Computed values

HCOOH adsorbed on Mo(110) precovered with 10.7 F per nm², 1.12 nm² cell; r2SCAN+rVV10//rev-vdW-DF2 (remark: the same calculation in rev-vdW-DF2 missed its lab check on clean surfaces; the layer rearranges into a higher form than its reference, and a lower one may exist; the layer has a lower arrangement that the search missed); adsorption energy, with more negative values meaning stronger binding -1.69 eV; adsorption energy difference from the bare surface (positive if weaker) 0.25 eV
ZrCl4 on O-terminated TiN(111), with a full O layer occupying the next N layer's sites, associative (non-dissociative) adsorption at 1.08 nm⁻²; r2SCAN+rVV10 in VASP (remark: not checked against measurements; an idealized termination; at best metastable, as a reacted form is lower in r2SCAN+rVV10); Ead (negative values indicate attraction to the surface) -0.50 eV
atomic F adsorbed on hydroxylated α-Al2O3(0001), with 15.3 bridging OH per nm², surface coverage 0.73 /nm²; r2SCAN+rVV10 (remark: not checked against measurements; at best metastable, as a reacted form is lower in r2SCAN+rVV10); Ead (negative values indicate attraction to the surface) -1.38 eV; Ead referenced to 0.5 F2 -0.52 eV
tBuOH adsorbed on β-Si3N4(0001) with 6.0 NH2 and 6.0 NH per nm², associative (non-dissociative) adsorption at 0.67 nm⁻²; ωB97M-V//r2SCAN+rVV10 (remark: not checked against measurements); Ead (negative values indicate attraction to the surface) -0.63 eV
CoCp2 adsorbed on fluorinated monoclinic HfO2(001), with 7.6 bridging F per nm², associative (non-dissociative) adsorption at 0.95 nm⁻²; r2SCAN+rVV10 (remark: not checked against measurements; one of several forms of this termination; the surface is metastable, as it has a lower form); Ead (negative values indicate attraction to the surface) -1.04 eV
HfCl4 on hydroxylated α-quartz SiO2(0001) with 9.7 geminal (Q2) silanols per nm², associative (non-dissociative) adsorption at 0.70 nm⁻²; ωB97M-V//r2SCAN+rVV10 (remark: the same calculation in r2SCAN+rVV10 missed its lab check); Ead (negative values indicate attraction to the surface) -1.33 eV
CH3CH(CH3)NCHCHNH adsorbed on NiSi(111) exposing both Ni and Si atoms; rev-vdW-DF2 (remark: this method missed its lab check; the surface itself rearranges); adsorption energy, with more negative values meaning stronger binding -3.61 eV; E_f [CH4(g)/NH3(g)/H2(g) reference] 2.92 eV
SiH3(NMe2) adsorbed on bare rutile SnO2(110), coverage 0.78 per nm², intact; ωB97M-V//r2SCAN+rVV10 (remark: not checked against measurements; depends on the slab's thickness; at best metastable, as a reacted form is lower in r2SCAN+rVV10); Ead (negative values indicate attraction to the surface) -1.83 eV